Task: estimate the DFT-PBE result for BiTiO3 [R3m] (P = 2.5 GPa).
Answer: electronic density of states near the Fermi level (within about 0.2 eV) 0.563 states/eV per atom

Task: estimate the DFT (r2SCAN) result for berthierite (FeSb2S4) (+2.4% (001) biaxial strain, out-of-plane dimension fixed).
Answer: mean nearest-neighbour distance 2.379 angstrom, distance from iron to the closest atom in its first coordination shell 2.266 angstrom and longest Fe–neighbour distance in the first coordination sphere 2.424 angstrom

Q: What does LAK give for SrPbBr4 [P4/nmm] (remark: doubtful: it includes the strain energy of another functional's geometry)?
A: The formation energy per atom is -1.7 eV atom⁻¹.

Q: What does WC give for InAlO3 [R3m] ((11-20) biaxial strain, ε = -3%) (remark: doubtful)?
A: The mh* (harmonic average over directions) is 1.573 mₑ.

Task: estimate the DFT-PBE result for Li2TaAsO6 [R3].
Answer: mh* (harmonic average over directions) 2.242 mₑ

Task: estimate the WC result for Pb7SiC8 [P3m1] (remark: doubtful: it includes the strain energy of another functional's geometry).
Answer: formation energy per atom 1.4 eV atom⁻¹

Q: What does PET-OMat-S (machine-learned potential) give for CdNi3O4 [Pm-3m]?
A: The volume is 11 Å³ per atom.

Q: What does DFT-PBE give for Mn3Ni3Sn2 [Pm]?
A: The formation energy per atom is -0.1 eV atom⁻¹.

Task: estimate the rSCAN result for MgPbGe2N4 [Cm] (at 5 GPa).
Answer: computed bandgap 1.5 eV

Q: What does DFT-PBE give for CrTaC2 [R-3m] (ferromagnetic (0001) planes stacked antiferromagnetically)?
A: The computed bandgap is 0.0 eV.

Task: estimate the DFT (r2SCAN) result for Cr2CGe MAX phase.
Answer: computed bandgap 0.0 eV
As measured, Cr2CGe (P63/mmc) has a band gap of 0 eV (Cr2AlC type, a metal, no gap).

Task: estimate the DFT-PBEsol result for γ-copper iodide.
Answer: unit cell dimension a 5.943 angstrom, density 6.028 g/cm3 and mean nearest-neighbour distance 2.573 angstrom
As measured, it has a = 6.04 Å (cF8) and a density of 5.67 g/cm³ (cubic, 298 K).

Task: estimate the PET-OMat-S (machine-learned potential) result for CuAl5 [Pmmn] (at 3 GPa).
Answer: volume 15 Å³ per atom

Task: estimate the PET-OMAD-S (machine-learned potential) result for ScHfMo2Ga2 [Amm2] (remark: without LO-TO splitting).
Answer: top zone-centre optical mode 318 1/cm

Task: estimate the DFT (LDA) result for V2GaO4 [Fd-3m] (+2% biaxial strain in the (110) plane, other dimensions held).
Answer: mean nearest-neighbour distance 1.896 angstrom, distance from oxygen to the closest atom in its first coordination shell 1.839 angstrom and longest O–neighbour distance in the first coordination sphere 2.041 angstrom

Task: estimate the MACE-MPA-0 (machine-learned potential) result for marcasite-type iron diselenide (uniaxial ε_[001] = +3%, ε⊥ = 0).
Answer: wavenumber of the lowest-lying optical phonon at the Brillouin zone centre (negative if imaginary) 110.5 1/cm

Task: estimate the DFT-PBE result for barium aluminum tantalate [P4/mmm].
Answer: formation energy per atom -2.9 eV atom⁻¹

Q: What does DFT (LDA) give for cubic cesium thallium trichloride [Fm-3m] (-1.5% uniaxial strain parallel to [111])?
A: The electron band mass is 0.20 mₑ.

Q: What does MS2 give for MgZnSe2 [P3m1] (+1.6% biaxial strain in the (0001) plane, other dimensions held)?
A: The computed direct band gap is 1.999 eV.

Q: What does rSCAN give for alpha-magnesium metal ((11-20) biaxial strain, ε = -3.6%) (remark: doubtful)?
A: The Fermi-surface average of vF is 9.942 10⁵ m/s and the E(ε) − E(0) is 13.57 meV/atom.

Task: estimate the DFT (LDA) result for Ag2CoAl [P3m1] (P = 2.5 GPa).
Answer: electronic density of states near the Fermi level (within about 0.2 eV) 0.683 states/eV per atom, Fermi-surface average of vF 3.829 10⁵ m/s, spin polarization P close to the Fermi level -28.63 % and largest atomic spin magnetic moment 0.876 Bohr magnetons

Task: estimate the GFN1-xTB (tight binding) result for 2H-gallium(III) arsenide.
Answer: compression modulus 56 GPa
When GaAs (cubic, F-43m) is measured, the bulk modulus is 75 GPa.

Task: estimate the LAK result for Ag5CuBi2 [Pmm2].
Answer: electronic density of states near the Fermi level (within about 0.2 eV) 0.334 states/eV per atom

Q: What does PBE+U give for Sr3Mg2Gd2Sb6 [Pbam]?
A: The formation energy per atom is -0.8 eV atom⁻¹.